First-principles data

Ag4ZnPd3O8 (space group C2/m) by r2SCAN → Ag 4d orbital occupancy per atom 9.7, Ag 4d-band center vs. EF (occupied states) -4.37 eV, Zn 3d orbital occupancy per atom 9.9, Zn 3d-band center vs. EF (occupied states) -5.85 eV, Pd 4d orbital occupancy per atom 8.1, Pd 4d-band center vs. EF (occupied states) -4.43 eV
La7Ru2Ge2 (space group Imm2) by r2SCAN → plasma frequency ωp 1.58 eV, root mean square (RMS) electron velocity on the Fermi surface 1.88 ×10⁵ m/s, figure of merit ρ0λ 40.0 ×10⁻¹⁶ Ω m², lowest plasma frequency ωp 0.97 eV, largest principal plasma frequency 2.10 eV, ρλ along the most favorable axis 23.8 ×10⁻¹⁶ Ω m²
Rb3NaTh2S6 (space group C2/m) by r2SCAN+rVV10 → hole mass along the b-axis 2.5 m_0, hole effective mass along the a axis 2.8 m_0, hole effective mass perpendicular to the ab plane 8.2 m_0
YRh6Ge3Si (space group P-6m2) by r2SCAN → average volume per atom 15 Å^3/atom